DFT results

Within r²SCAN+rVV10, Ba7TiN6 (Pbcn) is found to have a volume of 22.0 Å³ per atom.